{"formula": "O vacancy close to the Si(001)/HfO2 interface", "case": "1.1 Å into the amorphous HfO2 from interface 1, the upper (001) face of Si against HfO2, total charge +2, reaction: H in the O vacancy + H on a nearby anion → the vacancy + H2", "xc": "DFT-HSE06", "remark": "one path at one site in one model; not checked against measurements", "forward barrier [eV]": 2.87, "reverse barrier [eV]": 0.03, "reaction energy (final less initial state) [eV]": 2.84}